Formula, Space group, Theory, Calculated minimum vertical band gap [eV]
ZnRbP, "P-6m2, no. 187", HSE06, 1.425